DFT results

## orthorhombic V1 W1 (101) in Cmmm, no. 65
PBEsol results
WF: 4.2 eV

## tetragonal Co1 O8 Sn1 Ta2 in P4̄2₁m, no. 113
HSE06, on the structure from r²SCAN+U, of the electrons alone, at long wavelengths results
Δn: 0.099
refractive index: 2.132

## CsBa5Ta4Nb2O18 in P-6m2
r2SCAN results
ΔHf: -3.0 eV/atom

## YThB5 in Pc, (100) surface
r2SCAN results
E_surf: 1.9 J m⁻²

## tetragonal Be1 Mg1 Te2 in I4̄2d, no. 122, temperature: 300
r²SCAN+rVV10 results
c-axis phonon thermal conductivity κph at room temperature (Boltzmann transport equation, r²SCAN meta-GGA): 14.14 W m-1 K-1

## cubic Ag3 Ge2 P6 Si3 in I4̄3m, no. 217
r2SCAN results
magnetic moment per atom: 0.0 μB/atom

## orthorhombic Ge1 Hg1 Se3 in P222₁, no. 17
r²SCAN+rVV10 results
crystal density: 6.10 g/cm^3
ΔE vs. competing phases: 23 meV atom⁻¹
cohesive energy per atom: 2.85 eV/atom

## orthorhombic B5 Be1 Ge1 Mg1 in Cmce, no. 64
MPB, on r²SCAN with the gap of HSE06 results
remark: the shortest wavelength that was tried
lower wavelength bound of a waveguide's anomalous-dispersion regime: 679 nm

## Cu3Zn2Ga in P2/c
r2SCAN results
rms group velocity of electrons at the Fermi energy: 11.43 10⁵ m/s
Drude plasma frequency for E ∥ a: 8.09 eV
plasma frequency along the b axis: 7.99 eV
plasma frequency ωp along c: 8.29 eV

## beta-ditantalum nitride
Meep, on r²SCAN results
polarization extinction ratio (PER) of the wire grid at 365 nm: 35.5 dB
transmittance of the wire-grid polariser at a wavelength of 365 nm: 64 %

## delafossite CuCoO2 in R-3m
r²SCANh results
calculated minimum direct energy gap: 2.80 eV
crystal density: 6.60 g/cm^3
ΔE vs. competing phases: -20 meV atom⁻¹

## rhombohedral As2 Te2 W1 in R3m, no. 160
r²SCAN+rVV10 results
bulk modulus B: 35 GPa